formula; space group; system; measured; method; remark; result
ordered InAs0.8Sb0.2; R3m; -; -; PET-MAD-S 1.6 (machine-learned potential); -; V/N 29.6 Å³ per atom
Ca3La2; R-3m; 8 GPa; -; PET-OMat-S (machine-learned potential); without LO-TO splitting; maximum zone-center phonon frequency (no LO-TO splitting) 215 cm^-1
Na2HfI6; R-3; -; -; HSE06+D3; -; V/N 39.2 Å³ per atom
Pb3GeSn2S2Se4; Amm2; -; -; rev-vdW-DF2; doubtful: the cell and its end members may not have kept one structure; ΔE_mix vs. I4mm Pb2SnSSe2 and I4mm Ge2SnSSe2 4.944 meV/atom
MgCd2SeSTe; Cm; -; -; DFT-r2SCAN; -; ΔEf -0.91 eV atom⁻¹
TaNb2Rh3; P4/mmm; -; -; DFT-PBEsol; without LO-TO splitting; maximum zone-center phonon frequency (no LO-TO splitting) 219 cm^-1
TaCu5Al4; P4/mmm; -; -; AM05; -; V/N 13.2 Å³ per atom
YTiPt; P4/nmm; -; -; AM05; -; ΔEf -0.79 eV atom⁻¹
ordered Hg0.25Zn0.75Se; P-43m; lattice fixed to that of HgZn3S4; -; DFT (LDA); -; "birefringence Δn (ne − no) 0.000; lowest ω_opt(Γ) (< 0 if imaginary) -28.96 cm^-1"
Ba3La3YO9; R3; -; -; r²SCAN+D3(BJ); -; reciprocal of the direction-averaged inverse hole effective mass 1.563 m_0
ordered AlP0.5Sb0.5; R3m; uniaxially strained by +2.25% along [0001], zero transverse strain; -; DFT-r2SCAN; -; "E_strain 5.463 meV/atom; longitudinal stress in uniaxial tension (+) or compression (−) 3.091 GPa"
Ti2VGe2Si4; C222; -; -; DFT-PBEsol; -; Debye characteristic temperature from elastic data 668.1 K
AgH4MoNO4; I-4; -; -; vdW-DF-C09; doubtful; reciprocal of the direction-averaged inverse hole effective mass 5.296 m_0
LuFeO3; R-3c; -; LuFeO3 (orthoferrite, Pnma): saturation moment per atom = 0.0108 μB (in a saturating field, weak ferromagnetic moment of canted antiferromagnet); PBEsol+SOC; -; net magnetic moment μ 0.67 Bohr magnetons per atom
NbRh2Hg; I4/mmm; +2% biaxial strain in the (001) plane, other dimensions held; -; DFT-r2SCAN; -; lowest ω_opt(Γ) (< 0 if imaginary) 73.39 cm^-1
ZrO2; P42/nmc; -; ZrO2 (tetragonal, P42/nmc): smallest direct gap = 5.87 eV (film, nanostructure, 5 nm layers in Al2O3 nanolaminate, Al2O3 absorption subtracted, optical transmission and reflection); HLE17; -; theoretical min. direct gap 4.386 eV
zinc-blende manganese mononitride; -; -; -; SOGGA; -; theoretical energy band gap 0.00 eV
RbMoSeO6; P312; -; -; MACE-MPA-0 (machine-learned potential); -; compression modulus 40 GPa
Cd2Sc3InO8; R-3m; biaxially strained by -2.4% in the (0001) plane; -; DFT-r2SCAN; -; static dielectric constant κ 13.0
strontium dialuminate; C2/c; biaxially strained by +1% in the (001) plane; unstrained SrAl4O7 (C2/c): refractive index = 1.614 (at 589 nm, least principal value); HSE06+BSE; -; refractive index n at 589 nm with electron-hole interaction 1.717
NbRhCo2Ni2; Imm2; -; -; DFT-r2SCAN; -; avg. distance from Co to its 6 NNs 2.338 Å
NaRbTe; P-62m; -; -; PBEsol+D3; doubtful: it includes the strain energy of another functional's geometry; ΔEf -0.77 eV atom⁻¹
SrCu2O4; Pmna; -; -; r²SCAN+D4; doubtful: it includes the strain energy of another functional's geometry; ΔEf -1.46 eV atom⁻¹
NbCdGa2; P4/mmm; on the lattice of HfCdGa2; -; DFT-r2SCAN; without LO-TO splitting; maximum zone-center phonon frequency (no LO-TO splitting) 188 cm^-1